First-principles data

With DFT (PBEsol), we obtain for Nb6MoPd (Cmmm) (at 12 GPa) a cell volume per atom of 15.9 Å^3/atom.